[PBEsol] ZnAlGaSe4 [I-4]: orientationally averaged effective hole mass (harmonic average) = 0.333 m_e
[PBE] WSiC2 [P3m1, trigonal], Li_i^{0}, 32-atom cell: electronic DOS in a window of about ±0.4 eV centered on the Fermi energy = 0.325 states/eV per atom
[LDA] MoSTe [R3m, rhombohedral], sheet, 2 layers (remark: doubtful): ionization potential = 6.10 eV
[WC] Ge3Sn [C2/m], (110) surface, 4.0 Å film, hydrogen-capped (remark: doubtful: it includes the strain energy of another functional's geometry): surface energy referenced to the bulk and molecular H2 = 0.281 J/m²
[mBJ] ordered Mg0.25Zn0.25Cd0.5O [Pm, monoclinic]: orientationally averaged effective hole mass (harmonic average) = 1.178 m_e
[r²SCAN] ordered Zr0.25Ti0.75B2 [P6/mmm, hexagonal]: electronic DOS in a window of about ±0.4 eV centered on the Fermi energy = 0.118 states/eV per atom
[PBE] orthorhombic iron ditelluride, (010)-oriented surface, 12.3 Å film (remark: doubtful: it includes the strain energy of another functional's geometry): E_surf = 0.88 J/m²
[PBEsol+D3(BJ)] ordered Mg0.2Zn0.8O [R3m, rhombohedral]: K0 = 142 GPa